Computed values

| Crystal | Symmetry | Functional | Theoretical E_g^dir [eV] |
|---|---|---|---|
| cubic SnOS | P2_13, no. 198 | PBE | 0.409 |